DFT results

- bare NiAl(110), surface Al atom (bonded to 6 Ni and 3 Al, and to O of the adsorbate; 0.2 Å above the adsorbate-free surface's top heavy atom) beside intact adsorbed N2O, coverage 1.08 per nm²: r²SCAN+rVV10 (remark: at best metastable, as a reacted form is lower) shortest bond length Al-Ni 2.39 Å, longest bond length Al-Ni 2.80 Å, shortest bond length Al-Al 2.84 Å, longest bond length Al-Al 2.98 Å, bond length Al-O (to the adsorbate) 1.82 Å